Simulation summary

With PBEsol on HSE06 geometries, we obtain for Fe on Ga's site next to Mg on Ga's site in wurtzite GaN (P63mc) (charge 0, spin 2, about Cs symmetry) a net spin on all the Fe atoms of 3.19 electrons, a net spin on all the Ga atoms of 0.17 electrons, a net spin on all the Mg atoms of 0.00 electrons and a net spin on all the N atoms of 0.63 electrons.